crystal; symmetry; functional; result
K5MnH8; No. 65; r2SCAN meta-GGA; "3p orbital population per K atom (occupied states) 6.0; K 3p-band center vs. VBM (occupied states) -15.43 eV; 3d orbital population per Mn atom (occupied states) 5.7; Mn 3d-band center vs. VBM (occupied states) -2.50 eV; 1s orbital population per H atom (occupied states) 1.5; H 1s-band center vs. VBM (occupied states) -3.42 eV"
Sr2Cu4Ga3Sn; No. 115; r2SCAN meta-GGA; "5s orbital population per Sn atom (occupied states) 1.5; EF-referenced center of mass of the occupied Sn 5s partial DOS -7.47 eV; 5p orbital population per Sn atom (occupied states) 3.2; EF-referenced center of mass of the occupied Sn 5p partial DOS -2.92 eV"
WFe2Ir; No. 123; r2SCAN meta-GGA; "5d orbital population per W atom (occupied states) 5.1; EF-referenced center of mass of the occupied W 5d partial DOS -3.32 eV; 3d orbital population per Fe atom (occupied states) 6.7; EF-referenced center of mass of the occupied Fe 3d partial DOS -2.88 eV; 5d orbital population per Ir atom (occupied states) 7.9; EF-referenced center of mass of the occupied Ir 5d partial DOS -3.99 eV"
V6CrFe2; No. 164; r2SCAN meta-GGA; "3d orbital population per V atom (occupied states) 4.0; EF-referenced center of mass of the occupied V 3d partial DOS -1.62 eV; 3d orbital population per Cr atom (occupied states) 5.2; EF-referenced center of mass of the occupied Cr 3d partial DOS -1.67 eV; 3d orbital population per Fe atom (occupied states) 6.8; EF-referenced center of mass of the occupied Fe 3d partial DOS -2.47 eV"
La8As3P3N; No. 166; r2SCAN+rVV10; "5d orbital population per La atom (occupied states) 1.9; EF-referenced center of mass of the occupied La 5d partial DOS -2.50 eV; 4f orbital population per La atom (occupied states) 0.2; EF-referenced center of mass of the occupied La 4f partial DOS -1.99 eV; 4s orbital population per As atom (occupied states) 1.5; EF-referenced center of mass of the occupied As 4s partial DOS -10.24 eV"
Na2MnFe2(PO4)3; No. 15; r2SCAN+U; "3d orbital population per Mn atom (occupied states) 5.2; Mn 3d-band center vs. VBM (occupied states) -2.83 eV; 3d orbital population per Fe atom (occupied states) 5.9; Fe 3d-band center vs. VBM (occupied states) -5.52 eV; 3p orbital population per P atom (occupied states) 1.0; P 3p-band center vs. VBM (occupied states) -6.81 eV"
Cs2SbAs2; No. 69; r2SCAN+rVV10; "4s orbital population per As atom (occupied states) 1.7; As 4s-band center vs. VBM (occupied states) -10.78 eV; 4p orbital population per As atom (occupied states) 3.8; As 4p-band center vs. VBM (occupied states) -2.72 eV"
Ca2Fe12P7; Pm; r2SCAN meta-GGA; "3d orbital population per Fe atom (occupied states) 6.8; EF-referenced center of mass of the occupied Fe 3d partial DOS -2.88 eV; 3p orbital population per P atom (occupied states) 4.1; EF-referenced center of mass of the occupied P 3p partial DOS -4.99 eV"